Computed values

Ag₄S₄Ti (I4̄2m) | B3LYP+SOC | Γ-point frequency of the computational cell's topmost phonon branch: 364.9 cm-1
CaF₆LaNa (P3) | PET-MAD-S 1.6 (machine-learned potential) | lowest Γ-point phonon frequency excluding acoustic modes (imaginary reported as negative): 99.06 cm-1